Computed values

compound, space group, case, method, remark, result
bare Mo(110) surface, -, "HfCl4 adsorbed on a full inhibitor layer of bis(dimethylamino)dimethylsilane (bound by SiMe2(NMe2)2 → SiC6H17N2* + ½ H2; 2.0 per nm²), less one molecule per cell,, 1.54 nm² cell", transition-state theory on rev-vdW-DF2//r2SCAN+rVV10, not checked against measurements; with estimated vibrations, Arrhenius desorption activation energy of the intact molecule at 250 °C 2.54 eV; log10 k_des (k_des in s⁻¹) for desorption of the intact molecule at 150 °C -13.1; log10 k_des (k_des in s⁻¹) for desorption of the intact molecule at 250 °C -7.3; log10 k_des (k_des in s⁻¹) for desorption of the intact molecule at 350 °C -3.4
HCOOH adsorbed on hydroxylated α-quartz SiO₂(0001) with 9.7 geminal OH groups per nm², -, "coverage 0.70 per nm², intact", ωB97M-V//r2SCAN+rVV10, the same calculation in r2SCAN+rVV10 missed its lab check, "adsorption energy, defined as E(adsorbate/surface) − E(surface) − E(free adsorbate) -0.57 eV"
amorphous InZnO_x (In/Zn = 1/3), -, "Zn atom (bonded to 4 O; to 5 O without the defect; 2.22 Å from the defect) at an O vacancy (charge 0; the missing O was bonded to 2 In and 2 Zn; nearest metals Zn at 1.6 Å, In at 2.0 Å, Zn at 2.2 Å, In at 2.6 Å and Zn at 2.7 Å)", HSE06 on r2SCAN geometries, such values missed their lab check; a learned potential made the glass; it may ionize in a larger cell, ⁶⁷Zn quadrupolar coupling constant C_Q -13.6 MHz
low-density amorphous structure of InGaZnO₄ at 5.24 grams per cubic centimetre, -, "O atom (bonded to 1 In, 2 Ga and 1 Zn at 1.90 to 2.37 Å), defect-free, quenched sample 1", DFT (r2SCAN), such values missed their lab check; a learned potential made the glass, electric quadrupole coupling constant C_Q of the O-17 nucleus 3.73 MHz; asymmetry parameter of the nuclear quadrupole interaction 0.35
monoclinic HfO2, P21/c, "P on O's site, charge 0, spin 1/2, on the O site with 3 Hf at a mean 2.08 Å, about C1 symmetry, nucleus: O with 3 Hf at 2.02 to 2.25 Å, 2.63 Å from the atom with the most spin", PBEsol on HSE06 geometries, this charge is never the stable one, isotropic part of the ¹⁷O hyperfine tensor -12.6 MHz; anisotropic ¹⁷O hyperfine coupling constant b (A∥ = a + 2b) -10.6 MHz; CQ(¹⁷O) 0.39 MHz; integrated spin magnetization in the atom's Voronoi volume 0.070 electrons
adsorbed CH₂CNH on Cu(111), -, -, RPBE//rev-vdW-DF2, the same calculation in rev-vdW-DF2 missed its lab check, "energy of adsorption (negative = exothermic) 0.24 eV; formation energy relative to CH₄(g), NH₃(g) and H₂(g) 4.67 eV"
CHCHCHC adsorbed on the Si-terminated TiSi(210) surface (b < c < a), -, -, rev-vdW-DF2, -, q_ads (Bader) -2.21 e; ΔΦ upon adsorption (1 adsorbate per 0.97 nm²) -0.38 eV; ω_max of the adsorbate (harmonic) 3066 cm⁻¹
an isolated pair of neutral Br and Hg atoms, -, "lowest electronic state found, head-on collision, by centre-of-mass energy", scalar-relativistic PBE0, not checked against measurements, internuclear separation at closest approach for E = 1 eV 2.044 Å; internuclear separation at closest approach for E = 3 eV 1.916 Å; internuclear separation at closest approach for E = 10 eV 1.706 Å; internuclear separation at closest approach for E = 30 eV 1.468 Å; internuclear separation at closest approach for E = 100 eV 1.191 Å; internuclear separation at closest approach for E = 300 eV 0.950 Å
SiCl2CH3 adsorbed on Ru(0001), -, -, rev-vdW-DF2, -, q_ads (Bader) -0.04 e; ΔΦ upon adsorption (1 adsorbate per 1.02 nm²) -0.58 eV; ω_max of the adsorbate (harmonic) 3033 cm⁻¹
a stack of amorphous ZrO2 between TiN(001) electrodes, -, interface 1, hybrid DFT (HSE06), one small model of the interface; this method failed its lab check on electron barriers, hole Schottky barrier height at the metal/oxide interface 4.07 eV
bond scission of adsorbed CHCHCHCHCHO that gives CCHCHCHCHO* and H* on nickel (111), -, -, optB88-vdW//rev-vdW-DF2, the same calculation in rev-vdW-DF2 missed its lab check, reaction barrier measured from the adsorbed reactant 0.66 eV
an SnS-type monolayer of SnS, -, uniform polarization reversal at fixed lattice, DFT (PBEsol), not checked against measurements, polarization switching barrier 2.04 meV per 4-atom cell
Au2ScAl, Fm-3m, r2SCAN structure, LAK, -, ρλ at constant λ 10.6 ×10⁻¹⁶ Ω m²
clean C54-TiSi₂(001) surface, -, "tetrakis(ethylmethylamido)hafnium adsorbed, 1.57 nm² cell", r2SCAN+rVV10, not checked against measurements; includes a rearrangement of the surface; the slab has a lower form, energy change on adsorption of the intact molecule (negative if bound) -3.25 eV
"In-Ga-Zn oxide (amorphous, 1:4:1 metal atomic ratio)", -, "O atom (bonded to 2 In and 2 Ga; 2.51 Å from the defect) at an O vacancy holding two H (charge 0; as two H on metals; the missing O was bonded to 1 In and 2 Ga; nearest metals Ga at 2.1 Å, Ga at 2.4 Å, In at 2.5 Å, Ga at 2.9 Å and Ga at 3.3 Å)", HSE06 on r2SCAN geometries, such values missed their lab check; a learned potential made the glass, electric quadrupole coupling constant C_Q of the O-17 nucleus -3.03 MHz
H/Si(001)-(2×1) (fully covered apart from the reacting sites), -, "band of the Ge-Si stretch of SiH3 bonded to Ge (2 modes per cell) at the reacting site after the step Si2H6(g) → SiH3* + SiH3* (at the two atoms of one dimer (bare Ge and bare Ge)), 2.4 nm² cell", r2SCAN+rVV10, "not checked against measurements; this method's intensities are noisy on Si and Ge, and weak ones by twofold or more; the product may have lower forms", IR intensity per cell with the field normal to the surface 0.0 km/mol
aqueous cleavage of the Si-O bond of Si(CH3)3-OSi(OH)3 (a cluster model of a silylated oxide or low-k film) by NH2OH (by its O), -, "3 further explicit waters, etchant at 1 mol/L, direct path with no adduct", PBE0-D3(BJ)/SMD//B3LYP-D4, this method missed its lab check, "ΔGRC relative to isolated reactants (T = 25 °C) 11.7 kJ/mol; Gibbs energy of the transition state relative to the separated reactants (Si-O forms and Si-O breaks, 25 °C) 121.4 kJ/mol; Gibbs free energy of the product complex relative to the separated reactants at 25 °C 34.8 kJ/mol"
a-Si₃N₄ with 4.3 NH₂/nm² and 4.3 NH/nm², -, "reaction N-H* + HfCl4 → N-HfCl3* + HCl at a full inhibitor layer of dichlorodimethylsilane (bound by SiMe2Cl2 + H* → SiC2H6Cl* + HCl; 2.6 per nm²), less one molecule per cell,, 1.16 nm² cell, gas at 10 Pa", transition-state theory on HSE06-D3(BJ)//r2SCAN+rVV10, "not checked against measurements; from a constrained structure, not a true saddle; its edge-sharing tetrahedra may be unusually reactive; one patch of a glass that a learned potential made; the products lie above the transition state; the slab has a lower form; with estimated vibrations", "activation energy for reaction out of the adsorbed state from the Arrhenius equation at 250 °C 1.16 eV; common logarithm of the forward reaction rate coefficient (per second, from the adsorbed state) at 250 °C 1.9; log10 of the reaction probability per surface collision at 250 °C 0.0"
bare TiN(100) surface, -, "bis(cyclopentadienyl)ruthenium adsorbed on a full inhibitor layer of butanal (bound by butanal → C4H7O* + ½ H2; 5.6 per nm²), 1.78 nm² cell", r2SCAN+rVV10, -, min. d(H···H) between adsorbate and inhibitor 2.15 Å; h(Ru) of the precursor above the uppermost heavy atom of the unperturbed layer 0.9 Å; total Bader charge of the adsorbed molecule 0.01 e
2H-MoS₂, P6₃/mmc, Y-for-Mo substitution, DD-RSH-CAM, a charge may not be stable; this method missed its lab check, lowest stable charge state -3 e
the reaction Mo(NH2)I* → Mo(HI)(NH)* on Mo/N-terminated β-Mo2N(001), -, -, RPBE//rev-vdW-DF2, this method puts whole depositions too far uphill; the program warned about an electronic state, energy of reaction with all species adsorbed separately 2.41 eV
Ir, Fm3̄m, "free-standing (100) nanofilm (thickness 0.77 nm), 4 atomic layers, 300 K, current along [001]", DFT (r2SCAN), not checked against measurements, width-normalized ballistic conductance at ΔEF = -0.2 eV 20.1 G₀/nm; width-normalized ballistic conductance at ΔEF = -0.1 eV 22.1 G₀/nm; width-normalized ballistic conductance at ΔEF = +0.1 eV 21.3 G₀/nm; width-normalized ballistic conductance at ΔEF = +0.2 eV 18.8 G₀/nm
the gas-phase reaction InCl2I → InCl2 + I, -, -, a collision-limit estimate on ωB97M(2)//PBE0-D3(BJ), not checked against measurements, log₁₀ of the upper-bound high-pressure-limit rate coefficient in s⁻¹ at 200 °C -12.0; log₁₀ of the upper-bound high-pressure-limit rate coefficient in s⁻¹ at 300 °C -7.0; log₁₀ of the upper-bound high-pressure-limit rate coefficient in s⁻¹ at 400 °C -3.5
the gas-phase reaction Al(CH3)ClF → Al(CH3)F + Cl, -, -, a collision-limit estimate on CCSD(T)//PBE0-D3(BJ) with Lindemann falloff, not checked against measurements, "log₁₀ kub (s⁻¹), upper bound at T = 300 °C and p(N₂) = 100 Pa -28.7"
polar Pca2₁ HfO₂ containing La on 6.25% of cation sites together with compensating O-site vacancies on 1.56% of O sites, -, "stress-free, one quasi-random Hf30La2O63 cell, uniform polarization reversal with oxygen crossing the cation planes, through Pbcm", HSE06 on r2SCAN+rVV10 geometries, -, theoretical bandgap energy (at the transition state) 4.98 eV
"Cl-covered Si(001)-2×1, with one C atom just under the site", -, "reaction GeH4(g) + Cl* → H* + GeH3Cl(g) (exchange with a surface group; the two bonds swap partners) at a surface Si atom, 2.36 nm² cell", rev-vdW-DF2//r2SCAN+rVV10, not checked against measurements, "adsorption energy before reaction, E(adsorbed) − E(separated) -0.14 eV; E_rxn (separated products vs. separated reactants) 0.20 eV; ΔE_rxn from the separated reactants to the adsorbed products, prior to desorption -0.03 eV; E_des (product) 0.23 eV"
the aqueous cleavage of the Si-O bond of Si(OH)3-OSi(OH)3 (a cluster model of SiO2) by F⁻, -, "no further explicit waters, etchant at 1 mol/L, associative path", r2SCAN-D4/SMD//B3LYP-D4, "this method missed its lab check; with so few waters the separated reactants lie too high, so the etchant seems too reactive", Gibbs free energy barrier at 25 °C (largest rise from the reactants or any preceding minimum) 44.5 kJ/mol; log10 of the Eyring rate constant per bond (s⁻¹) at 25 °C and 1 M etchant 5.0
RP-phase Sr₃Zr₂O₇, -, "stress-free, space group Cmc21, the ideal Ruddlesden-Popper cell's axes a ≤ b, single domain at 0 K and fixed strain", DFT-LDA, not checked against measurements, lowest eigenvalue of ε(0) 18.0; intermediate principal component of the diagonalized static dielectric tensor 26.4; static dielectric constant εs (largest principal component) 32.2
"TiO₂:Sc (rutile, 2 Sc_Ti + 1 V_O in 8 f.u.)", -, "lowest arrangement found, (001) film at +2% biaxial strain, space group Imm2", r2SCAN+rVV10, not checked against measurements, average length of the bonds to titanium 1.921 Å; shortest Ti–ligand distance 1.755 Å; effective co-ordination number of titanium 5.1; maximum atomic displacement of Ti relative to its ideal position 0.43 Å; average length of the bonds to scandium 2.113 Å; shortest Sc–ligand distance 2.077 Å
Au on Zr's site in amorphous Ni50Zr50, -, mean over sites, DFT (r2SCAN), this method missed its lab check; a learned potential made the glass; only 1 site gave a value; sites were chosen for an easy hop of the host's atom, vacancy-hop activation energy relative to Zr self-diffusion (migration barrier difference minus binding energy) 0.47 eV